Calculated properties

hexagonal La2O3, nickel dopant on a lanthanum site (Ni(La)), charge -1, spin 1, about C3v symmetry, nucleus: La with 7 O at 2.37 to 2.86 Å, 3.94 Å from the atom with the most spin, mean of 6 alike by PBEsol on HSE06 geometries (remark: hardly checked against measurements for such a metal; the isotropic part lacks core polarization) -> isotropic HFCC for lanthanum-139 5.05 MHz, anisotropic ¹³⁹La hyperfine coupling constant b (A∥ = a + 2b) 0.96 MHz